Relaxed structures from a DFT study of a Si vacancy near the interface of nitrided SiO2 on the polar faces of 4H-SiC

They can include metastable forms and reference structures, such as a clean host or a free molecule. Learned potentials proposed many of the starting structures, and made any amorphous part.

A periodic cell (C83H3N13O62Si121, charge +3, net moment 1 μB), relaxed in r2SCAN:
282
Lattice="11.0972 0 0 -0.4268 11.089 0 -0.4669 -0.38 26.8402" pbc="T T T"
C 7.966 0.726 0.551
C 2.003 2.084 0.72
C 3.263 7.308 0.686
C 0.188 7.972 0.674
C 10.107 2.965 0.8
C 6.321 6.537 0.752
N 4.983 1.408 0.934
C 1.194 5.083 0.873
N 8.355 8.814 0.893
N 5.386 9.594 0.869
N 10.522 11 0.907
N 7.074 3.635 0.983
N 4.17 4.311 0.985
N 9.229 5.849 1.015
N 2.427 10.28 0.953
Si 7.084 10.037 1.244
Si 1.553 0.353 1.349
Si 9.706 1.165 1.3
Si 6.662 1.929 1.342
Si 3.732 2.617 1.349
Si 5.006 7.877 1.259
Si 1.972 8.577 1.314
Si 10.027 9.315 1.279
Si 4.121 10.784 1.348
Si 0.74 3.357 1.413
Si 8.756 4.163 1.421
Si 5.82 4.803 1.432
Si 2.922 5.541 1.423
Si 8.027 7.103 1.393
Si -0.181 6.277 1.455
C 9.663 1.167 3.226
C 4.972 7.798 3.195
C 1.971 8.528 3.232
C 10.108 9.272 3.215
C 7.11 10.058 3.188
C 4.126 10.758 3.246
C 1.555 0.412 3.261
C 6.685 1.887 3.252
C 3.686 2.621 3.271
C 0.718 3.367 3.301
C 8.807 4.119 3.307
C 5.83 4.852 3.313
C 2.856 5.59 3.309
C -0.143 6.32 3.324
C 7.957 7.087 3.28
Si 6.677 8.328 3.847
Si 3.693 9.031 3.848
Si 8.818 10.518 3.837
Si 6.259 0.167 3.868
Si 3.274 0.89 3.865
Si 0.276 1.642 3.87
Si 8.382 2.385 3.883
Si 5.4 3.115 3.893
Si 2.421 3.858 3.901
Si 10.52 4.596 3.906
Si 7.529 5.363 3.913
Si 4.56 6.092 3.898
Si 1.567 6.821 3.899
Si 9.665 7.575 3.895
Si 0.704 9.772 3.863
C 6.263 0.167 5.783
C 3.285 0.89 5.77
C 0.283 1.652 5.813
C 8.387 2.389 5.792
C 5.395 3.115 5.817
C 2.409 3.861 5.839
C 10.513 4.617 5.819
C 7.52 5.362 5.806
C 4.551 6.089 5.8
C 1.563 6.829 5.804
C 9.664 7.587 5.795
C 6.674 8.316 5.769
C 3.696 9.03 5.771
C 0.718 9.784 5.797
C 8.823 10.521 5.759
Si 1.588 0.423 6.346
Si 9.662 1.148 6.383
Si 6.686 1.882 6.415
Si 3.687 2.603 6.36
Si 0.685 3.388 6.374
Si 8.786 4.128 6.389
Si 5.817 4.851 6.42
Si 2.849 5.603 6.402
Si -0.158 6.364 6.391
Si 7.953 7.09 6.408
Si 4.979 7.811 6.406
Si 2.001 8.55 6.416
Si 10.103 9.308 6.408
Si 7.116 10.029 6.395
Si 4.143 10.742 6.401
C 1.731 0.543 8.342
C 9.717 1.182 8.273
C 6.694 1.89 8.316
C 8.777 4.158 8.268
C 5.78 4.808 8.319
C 2.824 5.555 8.291
C -0.182 6.381 8.275
C 7.955 7.091 8.311
C 4.977 7.789 8.305
C 2.001 8.549 8.325
C 10.149 9.354 8.311
C 7.137 10.033 8.298
C 4.165 10.725 8.314
C 2.319 1.83 8.427
C 3.583 2.469 8.35
Si 7.986 0.661 8.942
Si 10.003 2.927 8.855
Si 1.1 5.225 8.89
Si 9.227 5.865 8.932
Si 6.241 6.559 8.944
Si 8.421 8.826 8.939
Si -0.076 0.002 8.952
Si 5.021 1.326 8.977
Si 7.096 3.617 8.954
Si 4.064 4.306 8.962
Si 3.28 7.306 8.958
Si 0.289 8.089 8.96
Si 5.441 9.499 8.953
Si 2.494 10.241 8.992
C 10.055 2.891 10.702
C 1.137 5.166 10.739
C -0.071 -0.056 10.846
C 8.009 0.657 10.829
C 9.26 5.842 10.836
C 6.267 6.557 10.834
C 8.427 8.812 10.829
C 5.02 1.369 10.86
C 7.149 3.623 10.854
C 4.135 4.314 10.852
C 3.284 7.28 10.852
C 0.285 8.048 10.867
C 5.433 9.494 10.855
C 2.454 10.239 10.889
Si 0.667 3.424 11.023
C 1.996 2.142 11.26
Si 9.724 1.165 11.43
Si 7.974 7.087 11.426
Si 6.734 1.892 11.472
Si 3.771 2.597 11.547
Si 8.866 4.13 11.478
Si 5.858 4.835 11.477
Si 2.858 5.555 11.468
Si -0.153 6.323 11.504
Si 4.992 7.763 11.502
Si 1.999 8.501 11.5
Si 10.129 9.313 11.475
Si 7.137 10.021 11.467
Si 4.172 10.729 11.503
Si 1.622 0.358 11.593
C 1.287 2.822 12.532
C 9.769 1.204 13.309
C 6.757 1.898 13.334
C 7.989 7.086 13.28
C 8.943 4.107 13.435
C 5.902 4.832 13.378
C 2.834 5.494 13.37
C 4.978 7.72 13.419
C 1.995 8.47 13.376
C 10.136 9.341 13.377
C 7.146 10.027 13.35
C 4.185 10.709 13.387
C 3.822 2.598 13.451
C -0.128 6.29 13.452
C 1.644 0.333 13.592
Si 0.43 1.783 13.781
Si 2.32 3.707 13.764
Si 7.613 5.373 13.898
Si 9.648 7.643 13.937
Si 6.308 0.173 13.981
Si 8.465 2.377 13.96
Si 1.6 6.727 14.044
Si 6.7 8.288 13.98
Si 3.709 8.98 13.951
Si 8.841 10.58 13.95
Si 3.395 0.871 14.077
Si 5.508 3.125 14.052
Si 4.557 5.953 14.058
Si 0.742 9.697 14.118
Si 10.545 4.672 14.339
C 0.745 3.363 14.879
O 7.818 5.509 15.519
H 6.699 8.277 15.459
O 8.48 2.202 15.593
N 9.408 7.82 15.639
O 3.492 8.924 15.57
O 8.631 10.763 15.584
N 6.375 0.42 15.713
O 3.709 0.963 15.691
O 4.525 5.632 15.682
N 5.473 3.103 15.798
N 1.674 6.725 15.811
N 0.728 9.325 15.842
H 0.76 3.302 15.969
Si 7.995 0.763 16.233
O 10.36 5.365 16.167
Si 5.135 1.467 16.348
Si 2.149 8.373 16.29
Si 8.907 6.351 16.354
Si 10.447 8.717 16.71
Si 5.018 4.481 16.76
Si 0.63 6.144 17.059
O -0.123 7.458 17.614
O 6.107 5.19 17.725
O 7.983 0.859 17.804
O 3.908 3.887 17.821
O 8.341 6.576 17.801
O 2.535 8.279 17.813
O 9.799 9.591 17.884
O 4.987 1.519 17.955
O 1.033 5.498 18.501
Si 6.915 6.311 18.557
O 6.092 7.7 18.648
O 0.298 0.577 18.838
Si 4.012 2.557 18.776
O 2.553 1.89 18.936
Si 7.636 0.354 19.303
Si 2.472 8.753 19.349
O 2.079 10.318 19.349
O 6.02 10.331 19.303
Si 10.024 10.411 19.267
Si 1.752 0.655 19.567
Si 5.569 8.814 19.718
O 8.576 10.773 19.804
O 3.973 8.661 19.919
O 7.411 5.774 19.978
Si 0.642 6.263 19.98
O 1.404 7.714 20.006
O 10.112 6.143 20.095
O 7.42 1.694 20.165
O 4.606 2.819 20.238
O -0.362 9.748 20.596
Si 8.788 5.47 20.784
O 8.919 3.849 20.882
O 6.234 8.441 21.131
O 1.465 0.79 21.166
Si 7.91 2.673 21.373
O 1.176 5.582 21.357
Si 5.112 2.603 21.759
O 6.539 3.356 21.922
Si 0.223 10.635 21.854
O 5.4 1.051 22.151
O 8.575 6.109 22.239
O 7.595 10.409 22.183
O 8.645 1.816 22.535
Si 6.595 9.191 22.504
O 10.534 0.039 22.774
O 3.974 3.111 22.769
O 1.258 9.867 22.834
Si 8.978 0.306 23.02
Si 1.282 5.756 22.968
O 5.289 9.788 23.239
O 2.337 6.901 23.421
Si 5.261 0.215 23.53
Si 7.715 6.593 23.5
O 7.313 8.14 23.453
O 1.815 4.358 23.55
O 6.387 5.682 23.677
O -0.104 6.125 23.713
O 3.709 0.201 23.909
Si 3.171 3.656 24.045
Si 2.024 10.335 24.19
O 8.637 0.008 24.596
O 4.568 7.304 24.708
O 6.134 0.85 24.767
O 4.181 4.671 24.801
Si 5.281 5.85 24.829
O 8.626 6.535 24.818
Si 2.967 7.499 24.778
O 2.541 9.028 24.968
O 2.635 2.531 25.084
Si 10.122 6.06 25.074
O 1.491 0.12 25.153
O -0.077 2.154 25.213
O 8.247 2.38 25.354
Si 7.591 0.871 25.496
O 9.983 4.482 25.471
Si 1.404 1.653 25.671
Si 9.715 2.924 25.805
O 2.502 6.678 26.121
O -0.298 7.155 26.114
O 6.119 5.859 26.215
H 0.774 4.709 26.623

A periodic cell (C83H3N13O62Si121, charge +3, net moment 1 μB), relaxed in r2SCAN:
282
Lattice="11.0972 0 0 -0.4268 11.089 0 -0.4669 -0.38 26.8402" pbc="T T T"
C 7.967 0.72 0.551
C 2.003 2.075 0.723
C 6.302 6.52 0.748
C 3.244 7.269 0.662
C 0.208 7.934 0.659
C 10.105 2.956 0.801
N 4.981 1.397 0.941
C 1.188 5.059 0.874
N 8.369 8.803 0.902
N 5.385 9.59 0.874
N 10.526 10.989 0.914
N 7.068 3.624 0.982
N 4.163 4.29 0.989
N 9.22 5.84 1.016
N 2.431 10.278 0.959
Si 7.091 10.038 1.246
Si 9.703 1.159 1.308
Si 5.014 7.895 1.287
Si 1.977 8.608 1.349
Si 10.032 9.322 1.302
Si 1.554 0.356 1.365
Si 6.66 1.918 1.352
Si 3.727 2.598 1.369
Si 0.737 3.335 1.427
Si 8.75 4.146 1.428
Si 5.81 4.778 1.446
Si 2.911 5.497 1.442
Si 8.032 7.098 1.409
Si 4.124 10.788 1.366
Si -0.185 6.244 1.467
C 9.668 1.151 3.228
C 4.965 7.782 3.192
C 1.976 8.513 3.233
C 10.119 9.252 3.22
C 7.112 10.042 3.184
C 1.558 0.401 3.268
C 6.683 1.874 3.256
C 3.681 2.605 3.28
C 0.717 3.349 3.307
C 8.805 4.103 3.304
C 5.826 4.833 3.316
C 2.853 5.568 3.314
C -0.143 6.303 3.321
C 7.953 7.07 3.283
C 4.125 10.748 3.256
Si 8.818 10.505 3.842
Si 6.261 0.155 3.878
Si 3.271 0.882 3.896
Si 0.282 1.629 3.899
Si 8.38 2.368 3.89
Si 5.389 3.095 3.92
Si 2.416 3.831 3.934
Si 10.518 4.575 3.916
Si 7.525 5.34 3.921
Si 4.558 6.07 3.906
Si 1.567 6.799 3.907
Si 9.667 7.556 3.905
Si 6.68 8.316 3.858
Si 3.698 9.026 3.869
Si 0.707 9.774 3.894
C 6.265 0.144 5.781
C 3.287 0.871 5.788
C 0.288 1.638 5.829
C 8.387 2.365 5.787
C 5.375 3.09 5.833
C 10.505 4.604 5.807
C 7.516 5.339 5.803
C 4.554 6.07 5.794
C 1.566 6.811 5.801
C 9.666 7.567 5.792
C 6.674 8.294 5.767
C 3.699 9.01 5.774
C 0.724 9.783 5.815
C 8.824 10.494 5.751
C 2.398 3.836 5.86
Si 1.606 0.43 6.441
Si 9.666 1.119 6.382
Si 6.68 1.864 6.413
Si 0.661 3.383 6.427
Si 8.786 4.106 6.387
Si 5.813 4.825 6.427
Si 2.856 5.579 6.407
Si -0.155 6.34 6.391
Si 7.955 7.064 6.413
Si 4.98 7.787 6.414
Si 2 8.533 6.421
Si 10.109 9.288 6.415
Si 7.118 10.006 6.4
Si 4.142 10.726 6.408
Si 3.663 2.568 6.455
C 9.708 1.121 8.257
C 6.69 1.865 8.303
C 8.791 4.119 8.256
C 5.794 4.79 8.315
C 2.859 5.544 8.282
C -0.165 6.345 8.266
C 7.967 7.059 8.305
C 4.987 7.767 8.305
C 2.003 8.528 8.319
C 10.148 9.315 8.308
C 7.138 10 8.295
C 4.16 10.706 8.308
C 1.7 0.565 8.383
C 3.535 2.478 8.39
Si 9.999 2.858 8.827
Si 7.983 0.626 8.943
Si 7.099 3.59 8.942
Si 1.15 5.23 8.886
Si 9.243 5.828 8.931
Si 8.424 8.791 8.946
Si -0.071 -0.047 8.975
Si 5.019 1.31 8.972
Si 4.09 4.281 8.991
Si 6.255 6.534 8.951
Si 3.295 7.287 8.97
Si 0.293 8.059 8.961
Si 5.442 9.476 8.953
Si 2.487 10.217 8.991
C 2.381 1.748 9.051
C 2.138 1.99 10.511
C 10.122 2.831 10.647
C 1.178 5.09 10.701
C -0.09 -0.107 10.849
C 8.011 0.626 10.824
C 5.027 1.341 10.837
C 7.156 3.586 10.821
C 9.28 5.799 10.817
C 6.286 6.534 10.837
C 8.431 8.773 10.831
C 5.435 9.47 10.846
C 4.163 4.317 10.867
C 3.294 7.254 10.859
C 0.295 8.008 10.854
C 2.455 10.202 10.871
Si 0.785 3.293 11.037
Si 9.73 1.131 11.432
Si 3.752 2.586 11.448
Si 8.886 4.065 11.42
Si 7.999 7.043 11.443
Si 1.612 0.355 11.493
Si 6.731 1.863 11.456
Si 5.89 4.815 11.492
Si 2.869 5.528 11.496
Si -0.119 6.268 11.484
Si 5.005 7.738 11.509
Si 2.001 8.472 11.505
Si 10.13 9.265 11.492
Si 7.14 9.988 11.47
Si 4.171 10.704 11.49
C 0.816 3.256 12.769
C 9.754 1.16 13.314
C 6.714 1.868 13.311
C 3.713 2.579 13.34
C 8.94 4.026 13.319
C 8.02 7.041 13.297
C 7.135 9.994 13.347
C 5.933 4.813 13.39
C 2.845 5.481 13.411
C -0.096 6.223 13.413
C 4.99 7.705 13.418
C 1.992 8.462 13.373
C 10.135 9.294 13.385
C 4.168 10.69 13.362
C 1.627 0.394 13.462
Si 2.249 3.706 13.847
Si -0.326 4.345 13.819
Si 0.394 1.809 13.852
Si 8.437 2.344 13.925
Si 7.697 5.311 13.921
Si 3.707 8.963 13.945
Si 6.284 0.145 13.968
Si 3.365 0.864 14.008
Si 5.452 3.111 13.996
Si 9.698 7.561 13.963
Si 6.723 8.246 13.986
Si 8.829 10.54 13.954
Si 4.577 5.944 14.061
Si 1.591 6.71 14.092
Si 0.741 9.716 14.078
C 0.762 3.281 15.107
O 7.998 5.414 15.525
H 6.733 8.238 15.464
O 3.66 0.959 15.624
O 8.423 2.189 15.558
O 3.504 8.932 15.559
O 8.584 10.745 15.578
N 6.329 0.408 15.699
N 5.383 3.094 15.744
O 4.56 5.664 15.689
N 9.528 7.75 15.665
N 0.754 9.412 15.814
N 1.658 6.778 15.856
Si 7.953 0.758 16.212
H 0.72 3.276 16.194
Si 5.075 1.456 16.309
Si 2.154 8.423 16.31
Si 9.023 6.285 16.436
Si 5.025 4.489 16.744
O 10.403 5.415 16.674
Si -0.608 8.761 16.708
Si 0.64 6.233 17.185
O 6.143 5.171 17.704
O 0.053 7.664 17.715
O 7.943 0.879 17.785
O 3.924 3.921 17.826
O 8.258 6.734 17.75
O 2.609 8.402 17.83
O 9.768 9.671 17.827
O 4.921 1.517 17.917
Si 6.898 6.344 18.527
O 1.179 5.639 18.611
O 5.994 7.681 18.675
O 0.296 0.625 18.824
Si 4.001 2.585 18.764
O 2.524 1.974 18.965
Si 10.02 10.452 19.224
Si 7.636 0.382 19.291
O 6.037 10.344 19.316
Si 2.491 8.841 19.371
O 2.094 10.406 19.376
Si 1.734 0.722 19.572
Si 5.559 8.834 19.732
O 9.012 -0.262 19.797
O 7.449 5.814 19.943
Si 0.699 6.364 20.027
O 3.972 8.756 19.994
O 10.159 6.211 20.125
O 1.45 7.821 20.097
O 7.426 1.728 20.157
O 4.628 2.818 20.225
O -0.37 9.785 20.563
Si 8.818 5.522 20.759
O 8.935 3.897 20.881
O 6.254 8.449 21.136
O 1.426 0.843 21.174
Si 7.928 2.712 21.354
O 1.211 5.634 21.391
Si 5.13 2.619 21.744
Si 0.209 10.657 21.826
O 6.552 3.377 21.922
O 5.41 1.069 22.155
O 8.585 6.143 22.232
O 7.574 10.453 22.176
O 8.666 1.851 22.522
Si 6.599 9.216 22.496
O 10.527 0.029 22.777
O 3.996 3.132 22.769
O 1.254 9.892 22.813
Si 8.977 0.337 23.003
Si 1.312 5.772 22.984
O 5.288 9.796 23.245
O 2.371 6.913 23.442
Si 5.263 0.227 23.524
Si 7.735 6.637 23.487
O 7.331 8.184 23.463
O 1.833 4.376 23.58
O 6.403 5.727 23.687
O -0.07 6.147 23.739
O 3.71 0.211 23.906
Si 3.192 3.661 24.047
Si 2.014 10.358 24.166
O 8.638 0.034 24.585
O 6.127 0.859 24.774
O 4.195 4.689 24.812
Si 5.296 5.863 24.833
O 8.646 6.572 24.817
O 4.576 7.322 24.779
Si 2.983 7.542 24.775
O 2.522 9.052 24.972
O 1.488 0.134 25.145
O 2.651 2.54 25.092
Si 10.126 6.056 25.064
O -0.065 2.179 25.217
O 8.243 2.394 25.361
Si 7.588 0.881 25.488
O 9.976 4.492 25.481
Si 1.413 1.663 25.669
Si 9.716 2.925 25.809
O 2.502 6.696 26.14
O -0.275 7.18 26.121
O 6.128 5.868 26.231
H 0.77 4.676 26.623

A periodic cell (C83H3N13O62Si121, charge +3, net moment 1 μB), relaxed in r2SCAN:
282
Lattice="11.0972 0 0 -0.4268 11.089 0 -0.4669 -0.38 26.8402" pbc="T T T"
C 7.975 0.723 0.553
C 2.011 2.079 0.728
C 6.311 6.532 0.746
C 3.26 7.277 0.659
C 0.212 7.942 0.66
C 10.115 2.96 0.807
N 4.992 1.404 0.938
C 1.198 5.066 0.879
N 8.369 8.809 0.894
N 5.391 9.596 0.874
N 10.533 10.995 0.912
N 7.083 3.633 0.984
N 4.175 4.299 0.985
N 9.232 5.846 1.016
N 2.439 10.282 0.955
Si 9.713 1.163 1.315
Si 5.018 7.898 1.286
Si 1.986 8.603 1.333
Si 10.036 9.322 1.29
Si 7.095 10.041 1.251
Si 1.562 0.359 1.371
Si 6.67 1.926 1.352
Si 3.738 2.607 1.372
Si 0.746 3.343 1.439
Si 8.764 4.154 1.439
Si 5.822 4.791 1.441
Si 2.923 5.51 1.441
Si 8.039 7.103 1.405
Si 4.13 10.794 1.368
Si -0.174 6.252 1.474
C 9.677 1.158 3.23
C 6.699 1.881 3.249
C 4.973 7.795 3.195
C 1.988 8.514 3.221
C 10.119 9.256 3.208
C 7.117 10.052 3.188
C 1.565 0.405 3.269
C 3.696 2.616 3.278
C 0.732 3.354 3.314
C 8.823 4.112 3.316
C 5.84 4.852 3.308
C 2.865 5.579 3.312
C -0.135 6.304 3.331
C 7.96 7.08 3.28
C 4.131 10.761 3.259
Si 8.824 10.515 3.844
Si 6.265 0.169 3.882
Si 3.276 0.896 3.902
Si 0.288 1.637 3.911
Si 8.393 2.378 3.896
Si 5.412 3.113 3.902
Si 2.43 3.845 3.941
Si 7.541 5.351 3.922
Si 4.567 6.083 3.908
Si 1.577 6.806 3.91
Si 9.675 7.56 3.903
Si 6.687 8.326 3.858
Si 3.701 9.04 3.87
Si 0.708 9.768 3.871
Si 10.54 4.574 3.951
C 6.265 0.166 5.788
C 3.281 0.898 5.8
C 0.292 1.642 5.824
C 8.399 2.378 5.793
C 5.422 3.121 5.794
C 2.425 3.856 5.844
C 7.541 5.354 5.803
C 4.566 6.09 5.799
C 1.574 6.82 5.803
C 9.669 7.566 5.79
C 6.68 8.31 5.769
C 3.699 9.032 5.777
C 0.714 9.757 5.771
C 8.825 10.507 5.757
C 10.55 4.582 5.855
Si 1.579 0.404 6.403
Si 9.675 1.136 6.396
Si 6.693 1.887 6.419
Si 3.709 2.619 6.422
Si 8.81 4.114 6.404
Si 5.838 4.849 6.422
Si 2.864 5.593 6.415
Si -0.144 6.341 6.405
Si 7.962 7.077 6.412
Si 4.983 7.812 6.413
Si 1.998 8.542 6.421
Si 10.104 9.286 6.408
Si 7.115 10.025 6.401
Si 4.133 10.756 6.416
Si 0.744 3.342 6.519
C 1.532 0.213 8.243
C 9.664 1.14 8.285
C 6.702 1.892 8.318
C 3.897 2.68 8.26
C 8.763 4.141 8.278
C 5.83 4.864 8.318
C 2.862 5.609 8.302
C -0.168 6.394 8.283
C 7.964 7.081 8.312
C 4.986 7.811 8.308
C 1.998 8.541 8.324
C 10.094 9.3 8.309
C 7.115 10.021 8.301
C 4.139 10.751 8.319
C 0.622 3.466 8.46
Si -0.14 -0.066 8.944
Si 7.965 0.648 8.934
Si 9.966 2.88 8.857
Si 7.096 3.628 8.947
Si 1.138 5.241 8.872
Si 9.244 5.847 8.928
Si 6.26 6.582 8.939
Si 3.29 7.323 8.949
Si 8.396 8.803 8.935
Si 5.417 9.52 8.948
Si 4.994 1.375 8.954
Si 4.127 4.369 8.952
Si 0.278 8.084 8.951
Si 2.447 10.266 8.966
Si 0.763 3.324 10.387
C 10.092 2.858 10.739
C -0.111 -0.081 10.85
C 7.988 0.651 10.83
C 5.012 1.374 10.847
C 1.165 5.114 10.767
C 9.271 5.828 10.839
C 6.272 6.568 10.837
C 8.413 8.803 10.831
C 7.162 3.624 10.86
C 4.155 4.351 10.855
C 3.285 7.297 10.851
C 0.283 8.032 10.869
C 5.419 9.503 10.856
C 2.445 10.244 10.874
C 1.998 2.133 11.255
Si 9.702 1.158 11.418
Si 2.858 5.569 11.45
Si 7.98 7.077 11.424
Si 1.584 0.313 11.541
Si 6.726 1.897 11.46
Si 3.809 2.632 11.493
Si 8.901 4.108 11.474
Si 5.874 4.849 11.476
Si -0.131 6.284 11.492
Si 4.989 7.772 11.496
Si 1.991 8.506 11.486
Si 10.112 9.291 11.473
Si 7.123 10.019 11.462
Si 4.159 10.739 11.487
C 1.39 2.72 12.393
C 9.728 1.202 13.304
C 6.73 1.907 13.332
C 7.982 7.089 13.284
C 3.792 2.612 13.407
C 8.931 4.114 13.444
C 5.895 4.846 13.383
C 2.833 5.532 13.361
C 4.968 7.734 13.422
C 1.983 8.494 13.372
C 10.118 9.344 13.381
C 7.127 10.032 13.35
C 4.166 10.723 13.378
C 1.623 0.36 13.547
C -0.137 6.302 13.451
Si 0.366 1.792 13.709
Si 2.307 3.768 13.692
Si 7.605 5.379 13.899
Si 9.638 7.645 13.935
Si 3.698 8.996 13.945
Si 6.288 0.181 13.974
Si 8.436 2.389 13.965
Si 5.486 3.145 14.044
Si 1.585 6.752 14.04
Si 6.691 8.293 13.98
Si 8.817 10.576 13.953
Si 3.376 0.886 14.05
Si 4.556 5.973 14.06
Si 0.718 9.712 14.11
Si 10.518 4.699 14.327
C 0.737 3.372 14.76
O 7.813 5.509 15.524
H 6.695 8.279 15.459
O 8.458 2.202 15.597
N 9.403 7.817 15.642
O 3.482 8.947 15.567
O 8.606 10.762 15.587
N 6.348 0.427 15.71
O 3.677 0.991 15.667
O 4.519 5.65 15.688
N 5.442 3.114 15.789
H 0.793 3.277 15.848
N 1.67 6.743 15.808
N 0.715 9.343 15.837
Si 7.969 0.762 16.231
O 10.366 5.359 16.156
Si 5.107 1.476 16.334
Si 2.14 8.395 16.283
Si 8.904 6.349 16.354
Si 10.437 8.721 16.707
Si 5.006 4.492 16.76
Si 0.63 6.155 17.052
O -0.127 7.463 17.612
O 6.104 5.189 17.729
O 7.963 0.857 17.803
O 3.901 3.9 17.829
O 8.349 6.561 17.808
O 2.519 8.308 17.81
O 4.96 1.521 17.942
O 9.791 9.592 17.886
O 1.034 5.505 18.493
Si 6.919 6.305 18.56
O 6.102 7.699 18.653
O 0.303 0.573 18.835
Si 4.004 2.564 18.777
O 2.542 1.905 18.95
Si 7.633 0.355 19.305
Si 2.472 8.762 19.349
O 6.02 10.329 19.315
Si 10.024 10.412 19.265
O 2.09 10.33 19.375
Si 1.749 0.662 19.576
Si 5.571 8.81 19.721
O 8.578 10.784 19.805
O 3.974 8.653 19.912
O 7.413 5.774 19.986
Si 0.644 6.267 19.972
O 1.406 7.718 20.006
O 10.116 6.144 20.098
O 7.419 1.697 20.167
O 4.611 2.814 20.237
O -0.363 9.749 20.596
Si 8.792 5.471 20.787
O 8.924 3.851 20.889
O 6.226 8.436 21.139
O 1.449 0.801 21.173
O 1.182 5.58 21.349
Si 7.915 2.672 21.375
Si 5.119 2.597 21.758
O 6.543 3.353 21.926
Si 0.219 10.635 21.855
O 5.405 1.045 22.153
O 8.589 6.111 22.245
O 7.59 10.41 22.182
O 8.651 1.813 22.534
Si 6.593 9.191 22.506
O 10.53 0.025 22.782
O 3.984 3.105 22.773
O 1.262 9.871 22.831
Si 8.976 0.303 23.023
Si 1.291 5.748 22.957
O 5.291 9.785 23.25
O 2.339 6.9 23.413
Si 5.267 0.215 23.537
O 1.829 4.356 23.545
Si 7.733 6.601 23.506
O 7.318 8.144 23.457
O 6.41 5.682 23.689
O -0.088 6.118 23.716
O 3.714 0.198 23.913
Si 3.18 3.648 24.047
Si 2.022 10.342 24.189
O 8.634 0.002 24.597
O 4.568 7.3 24.698
O 6.139 0.853 24.771
O 4.188 4.673 24.8
Si 5.289 5.848 24.824
O 8.651 6.556 24.824
Si 2.974 7.511 24.756
O 2.531 9.027 24.968
O 2.64 2.53 25.087
Si 10.136 6.046 25.071
O 1.492 0.123 25.154
O -0.067 2.158 25.218
O 8.257 2.375 25.356
Si 7.596 0.869 25.504
O 9.985 4.478 25.474
Si 1.411 1.653 25.684
Si 9.723 2.916 25.819
O 2.525 6.677 26.125
O -0.265 7.163 26.113
O 6.114 5.887 26.218
H 0.777 4.681 26.628
